Computed values

In experiments on undoped Ba5Ta4O15 (layered perovskite type, P-3m1), the band gap is 3.9 eV (powder). hybrid DFT (HSE06) predicts that Re incorporated on the Ta sublattice (3-fold site) in hexagonal perovskite Ba5Ta4O15 (1 in 4) (remark: doubtful: the run may have ended in a false, metastable or unconverged electronic or spin state) has a calculated widest gap in the density of states around EF of 2.180 eV and a calculated energy separation between the highest filled and lowest empty states of 0.000 eV.
mBJ gives a neutral S-on-Se antisite in YAgSSe (Cmm2) (32-atom cell) a calculated widest gap in the density of states around EF of 1.601 eV and a calculated energy separation between the highest filled and lowest empty states of 1.601 eV.
RS-DDH gives MgAgCl3 (R-3) a calculated widest gap in the density of states around EF of 5.728 eV and a calculated energy separation between the highest filled and lowest empty states of 5.728 eV.
r²SCAN+D3(BJ) predicts that stannite Cu2CdSiTe4 (I-42m) has a calculated widest gap in the density of states around EF of 0.740 eV and a calculated energy separation between the highest filled and lowest empty states of 0.740 eV.